DFT results

Within the study of a defect (r2SCAN+rVV10, against HSE06's band edges), a S self-interstitial in rhombohedral MgHgSeS (#160) is found to have an energy of formation of the defect with the Fermi energy at the gap centre, in the growth limit that favours it of 0.92 eV and an energy to form the interstitial from its elemental reservoir at a mid-gap Fermi level of 0.91 eV. An interstitial Zn atom in monoclinic Bi<sub>2</sub>O<sub>2</sub>(SO<sub>4</sub>) (#15) was studied in the study of a defect (r2SCAN, against HSE06's band edges), where its energy of formation of the defect with the Fermi energy at the gap centre, in the growth limit that favours it equals 2.56 eV and its energy to form the interstitial from its elemental reservoir at a mid-gap Fermi level equals 1.18 eV.